bilayer manganite Sr2LaMn2O7: calculated and measured properties

Lattice constant a: calculated: r²SCAN 3.861 Å | lab: 3.874 Å